Simulation summary

When TlAsF4 (space group P21/m) is calculated with HSE, the net moment is 0.00 μB/atom.

When Pd3MgLi2 (space group P-3m1) is calculated with r²SCAN, the density is 6.74 g/cm³, the cohesive energy is 3.26 eV/atom and the states at Fermi level is 0.315 per eV per atom.

We ran optB86b-vdW on germanium monotelluride (GeTe) (space group Pmn21) and found that its calculated least direct gap is 0.66 eV.

We ran r2SCAN+rVV10 on infinite-layer SrFeO2 (space group P4/mmm) and found that its net moment is 0.00 μB/atom.

When ThBaAsTe (space group R3m) is calculated with r2SCAN+rVV10, the volume is 33.6 Å³/atom.

We ran r²SCAN on KLi2SbS4 (space group I-42m) and found that its mean electron mass is 0.80 m_e.

When NaB2AsO6 (space group R-3) (gap: HSE06, wavelength: 589, thickness: 500) is calculated with r2SCAN with independent particles and HSE06's gap, the spread of the onset of absorption between polarisations is 0.62 eV, the absorption coefficient at 589 nm is 0.00 per μm, the electronic permittivity by independent particles is 2.92 and the Abbe number is 59.2.

We ran HSE on Ge2TeI2 (space group P-3m1) and found that its calculated band gap is 1.64 eV.

When PaNSe (space group P4/nmm) (temperature: 300) is calculated with Boltzmann equation in PET-MAD, on a structure that the potential relaxed and DFT didn't, the share of the lattice thermal conductivity that is tunnelling between modes at 300 K by the Boltzmann equation in a learned potential is 1 %, the share of the heat-carrying phonons' scattering that is by four-phonon collisions at 300 K by the Boltzmann equation in a learned potential is 11 % and the free path beyond which half of the heat is carried at 300 K by the Boltzmann equation in a learned potential is 18.8 nm.

When cesium hydride (CsH) (space group Cmcm) is calculated with the Bethe-Salpeter equation (on r2SCAN's bands, from G0W0's gap), the calculated photon energy of the first bright exciton (counted from G0W0's gap) is 4.23 eV.

When CsGaSe2 (space group C2/c) is calculated with r²SCAN, the volume is 35.0 Å³/atom.

When AgScSe2 (space group P-421m) is calculated with HSE, the calculated least direct gap is 1.39 eV.